BaW6Br3Cl11 [P21], (100) surface by r2SCAN -> surface energy 0.17 J/m^2